Calculated properties

formula & symmetry & case & theory & remark & result \\
\hline
β-Ga2O3 & C2/m & S on O's site next to interstitial Ga, charge +3, on the Ga site with 4 O at 1.84 to 1.87 Å and the O site with 3 Ga at 1.84 to 1.94 Å, atom: Ga with 4 O at 1.75 to 1.90 Å and 1 Ga at 2.60 Å, part of the defect & HSE06 ΔSCF on r2SCAN geometries & such values missed their lab check, which had only other elements & core-level Ga 2p binding-energy shift (relative to the mean over Ga's sites in the perfect crystal) 1.75 eV \\
Al0.25Ga0.75N/GaN(0001) with the Al0.25Ga0.75N coherently strained to the substrate & - & Ga atom (bonded to 4 N at 1.95 to 1.96 Å; 3.4 Å from the defect's centre; 4.2 Å into the Al0.25Ga0.75N from the interface at the Ga face (0001) of GaN) (the higher in binding energy of 2 such) at interstitial H (charge +1; 5.3 Å into the Al0.25Ga0.75N from the interface at the Ga face (0001) of GaN) in a stack & PBEsol ΔSCF on HSE06 geometries & atoms' shifts narrowly missed their lab check; one small model of the interface; the alloy is an ordered stand-in & core-level Ga 2p binding-energy shift (relative to the same atom without the defect) 0.28 eV; initial-state part of the Ga 2p shift (relative to the same atom without the defect) 0.28 eV; final-state (screening) part of the Ga 2p shift (relative to the same atom without the defect) 0.00 eV \\
amorphous indium gallium zinc oxide with an atomic ratio of In:Ga:Zn = 5:1:3 & - & metal with a share of the trapped electrons at an O vacancy holding one H (charge -1; with two electrons trapped on metals) & HSE06 ΔSCF on r2SCAN geometries & not checked against measurements; a learned potential made the glass; without the cell's charged background, about 0.2 eV higher per unit of positive charge; most sites may ionize in a larger cell; most sites are probably less stable than at charge +1 & core-level Ga 2p binding-energy shift (relative to its element's mean in the defect-free film, mean over 4 sites where that is Ga) -0.41 eV; core-level Ga 2p binding-energy shift (relative to its element's mean in the defect-free film, lowest of 4 sites where that is Ga) -0.78 eV; core-level Ga 2p binding-energy shift (relative to its element's mean in the defect-free film, highest of 4 sites where that is Ga) -0.14 eV; core-level In 3d binding-energy shift (relative to its element's mean in the defect-free film, mean over 30 sites where that is In) -0.39 eV; core-level In 3d binding-energy shift (relative to its element's mean in the defect-free film, lowest of 30 sites where that is In) -0.72 eV; core-level In 3d binding-energy shift (relative to its element's mean in the defect-free film, highest of 30 sites where that is In) 0.01 eV \\
amorphous InGaZnO4 capped with amorphous HfO2 & - & Ga atom (bonded to 3 O at 1.83 to 1.94 Å and 1 In at 2.64 Å; 2.3 Å from the defect's centre; 6.8 Å into the amorphous InGaZnO4 from the other interface) at an O vacancy with added 2 H (charge +2; 5.1 Å into the amorphous InGaZnO4 from the interface) in a stack & PBEsol ΔSCF on HSE06 geometries & atoms' shifts narrowly missed their lab check; one small model of the interface; includes a wider rearrangement of the stack; the passivant doesn't stay bonded at the defect & core-level Ga 2p binding-energy shift (relative to the same atom without the defect) 0.27 eV; initial-state part of the Ga 2p shift (relative to the same atom without the defect) 0.87 eV; final-state (screening) part of the Ga 2p shift (relative to the same atom without the defect) -0.60 eV \\
tetragonal germanium dioxide & - & Ga substituting for Ge neighboring As substituting for Ge, charge 0, atom: Ga with 6 O at 1.92 to 1.97 Å, part of the defect & r2SCAN ΔSCF & such values missed their lab check, which had only other elements & core-level Ga 2p binding-energy shift (relative to Ga on Ge's site at charge -1) 0.47 eV; initial-state part of the Ga 2p shift (relative to Ga on Ge's site at charge -1) 0.47 eV; final-state (screening) part of the Ga 2p shift (relative to Ga on Ge's site at charge -1) 0.00 eV \\
amorphous In-Ga-O with In:Ga = 1:2 & - & Ga atom (neighbours O at 1.83, 1.84 and 1.86 Å; H at 1.63 Å; nearest metal Ga at 2.84 Å; 1.63 Å from the defect) at an O vacancy holding one H (charge +1; as H on metal; the missing O was bonded to 2 In and 2 Ga; nearest metals Ga at 1.9 Å, In at 2.1 Å, In at 2.3 Å, Ga at 2.5 Å and Ga at 3.7 Å) & HSE06 ΔSCF on r2SCAN geometries & not checked against measurements; a learned potential made the glass; the structure isn't a minimum in HSE06; without the cell's charged background, about 0.2 eV higher per unit of positive charge & core-level Ga 2p binding-energy shift (relative to its element's mean in the defect-free film) 0.28 eV \\
amorphous indium gallium zinc oxide with an atomic ratio of In:Ga:Zn = 3:2:1 & - & nearest metal to an H on metal at an O vacancy holding one H (charge +1) & r2SCAN ΔSCF & not checked against measurements; a learned potential made the glass; without the cell's charged background, about 0.2 eV higher per unit of positive charge; some sites include a lasting rearrangement of the glass & core-level Ga 2p binding-energy shift (relative to its element's mean in the defect-free film, mean over 13 sites where that is Ga) 0.11 eV; core-level Ga 2p binding-energy shift (relative to its element's mean in the defect-free film, lowest of 13 sites where that is Ga) -0.45 eV; core-level Ga 2p binding-energy shift (relative to its element's mean in the defect-free film, highest of 13 sites where that is Ga) 0.46 eV; core-level Ga 2p binding-energy shift (relative to its element's mean in the defect-free film, mean over the 7 sites where it's bonded to 3 O and 1 H) 0.17 eV; core-level Ga 2p binding-energy shift (relative to its element's mean in the defect-free film, mean over the 6 sites where it's bonded to 4 O and 1 H) 0.05 eV; core-level In 3d binding-energy shift (relative to its element's mean in the defect-free film, mean over 10 sites where that is In) 0.09 eV \\
gallium nitride (GaN) & - & O substituting for N neighboring Li substituting for Ga, charge -1, atom: Ga with 3 N at 1.92 to 1.93 Å and 1 O at 1.95 Å, 2.0 Å from the defect & HSE06 ΔSCF on r2SCAN geometries & such values missed their lab check, which had only other elements & core-level Ga 2p binding-energy shift (relative to the perfect crystal) 0.08 eV \\
a-InGaZnO4 & - & Ga atom (with a share of the trapped electrons; neighbours O at 1.88, 1.95 and 2.03 Å; nearest metal Zn at 2.51 Å; 1.62 Å from the defect) at an O vacancy with one H 2.1 Å away (charge -1; as H on metal; the missing O was bonded to 1 Ga and 2 Zn; the metals nearest to the vacant site are Zn at 1.4 Å, Ga at 1.6 Å, Zn at 2.8 Å, Zn at 3.4 Å and Zn at 3.6 Å) & r2SCAN ΔSCF & not checked against measurements; a learned potential made the glass; metals trap two of the electrons, and in HSE06 such forms are almost never as stable as charge +1; without the cell's charged background, about 0.2 eV higher per unit of positive charge & core-level Ga 2p binding-energy shift (relative to its element's mean in the defect-free film) -0.73 eV \\
amorphous In-Ga-O with In:Ga = 3:1 & - & Ga atom (with a share of the trapped electrons; neighbours O at 1.84, 1.90 and 1.99 Å; nearest metal In at 2.82 Å; 1.6 Å from the defect) at an O vacancy with one H 2.3 Å away (charge -1; as H on metal; the missing O was bonded to 4 In; the metals nearest to the vacant site are Ga at 1.6 Å, In at 2.2 Å, In at 2.3 Å, In at 2.6 Å and In at 3.7 Å) & r2SCAN ΔSCF & not checked against measurements; a learned potential made the glass; it may ionize in a larger cell; metals trap two of the electrons, and in HSE06 such forms are almost never as stable as charge +1; without the cell's charged background, about 0.2 eV higher per unit of positive charge & core-level Ga 2p binding-energy shift (relative to its element's mean in the defect-free film) -0.51 eV \\
amorphous In-Ga-Zn oxide (In:Ga:Zn = 2:1:1) & - & Ga atom (neighbours O at 1.83, 1.87 and 1.95 Å; H at 1.53 Å; nearest metal Zn at 2.78 Å; 1.53 Å from the defect) at an O vacancy with one H 3.1 Å away (charge -1; as H on metal; the missing O was bonded to 1 Ga and 2 Zn; the metals nearest to the vacant site are Zn at 1.6 Å, Ga at 1.6 Å, Zn at 2.2 Å, Zn at 2.6 Å and In at 3.3 Å) & LAK ΔSCF on r2SCAN geometries & not checked against measurements; a learned potential made the glass; the structure isn't a minimum in HSE06; it may ionize in a larger cell; metals trap two of the electrons, and in HSE06 such forms are almost never as stable as charge +1; without the cell's charged background, about 0.2 eV higher per unit of positive charge & core-level Ga 2p binding-energy shift (relative to its element's mean in the defect-free film) 0.20 eV \\
amorphous Ga-Zn-O with Ga:Zn = 5:1 & - & Ga atom (neighbours O at 1.83, 1.86, 1.90 and 1.93 Å; nearest metal Ga at 2.95 Å; 3.47 Å from the defect) at interstitial H (charge +1; as a hydroxyl; nearest metals Ga at 2.4 Å, Ga at 2.5 Å, Ga at 2.9 Å, Ga at 3.1 Å and Zn at 3.3 Å) & r2SCAN ΔSCF & not checked against measurements; a learned potential made the glass; without the cell's charged background, about 0.2 eV higher per unit of positive charge & core-level Ga 2p binding-energy shift (relative to its element's mean in the defect-free film) 0.69 eV \\
zinc-blende SiGe & F-43m & Ga on Si's site next to P on Ge's site, an ordered alloy, charge 0, atom: Ga with 3 Ge at 2.42 to 2.43 Å and 1 P at 2.44 Å, part of the defect & PBEsol ΔSCF on r2SCAN geometries & such values missed their lab check, which had only other elements; one k-point can split like atoms by about 0.3 eV & core-level Ga 2p binding-energy shift (relative to Ga on Si's site at charge -1) 0.60 eV \\
slab of GaN with SiO2-covered polar faces & - & Ga atom (bonded to 1 O at 1.89 Å and 3 N at 1.91 to 2.00 Å; bonded to the added O; 1.3 Å into the GaN from the interface at the N face (000-1) of GaN) at an N dangling bond (backed by three Ga) with O in place of the N (charge 0; 1.0 Å into the GaN from the interface at the N face (000-1) of GaN) in a stack & HSE06 ΔSCF & atoms' shifts narrowly missed their lab check; one small model of the interface & core-level Ga 2p binding-energy shift (relative to the same atom without the defect) 0.24 eV \\
amorphous Ga-Zn-O with Ga:Zn = 2:1 & - & Ga atom (with a share of the trapped electrons; neighbours O at 1.85, 1.90 and 1.94 Å; H at 1.94 Å; nearest metal Ga at 2.45 Å; 1.68 Å from the defect) at an O vacancy holding one H (charge -1; as H on metal; the missing O was bonded to 3 Ga; nearest metals Ga at 1.7 Å, Ga at 1.8 Å, Ga at 2.2 Å, Zn at 2.9 Å and Ga at 3.1 Å) & r2SCAN ΔSCF & not checked against measurements; a learned potential made the glass; metals trap two of the electrons; without the cell's charged background, about 0.2 eV higher per unit of positive charge & core-level Ga 2p binding-energy shift (relative to its element's mean in the defect-free film) -0.38 eV \\
amorphous indium gallium zinc oxide with an atomic ratio of In:Ga:Zn = 1:2:1 & - & Ga atom (neighbours O at 1.82, 1.82, 1.85 and 1.86 Å; nearest metal Zn at 2.89 Å), no defects, quench #8 & r2SCAN ΔSCF & not checked against measurements; a learned potential made the glass & core-level Ga 2p binding-energy shift (relative to its element's mean in the defect-free film) -0.22 eV \\